First-principles data

TeMoO6 in P4/mmm, at 5 GPa by MACE-MPA-0 (machine-learned potential) → volume per atom 13.7 Å3/atom
La2TeO6 in R-3 by PBE (remark: doubtful) → volume per atom 15.2 Å3/atom